1. orthorhombic ordered Ga0.625Al0.375Sb0.5As0.5 (Amm2), under uniaxial strain of +3% in the [100] direction, other dimensions fixed: PET-OMat-S (machine-learned potential) lowest optical phonon at the zone centre (negative if imaginary) 51.14 cm⁻¹
2. orthorhombic YGa (Cmcm): HSE06 lowest optical phonon at the zone centre (negative if imaginary) 97.49 cm⁻¹